Within HSE06, Sr₃Cr₂O₈ (space group P1̄) is found to have a calculated lowest direct bandgap of 2.30 eV.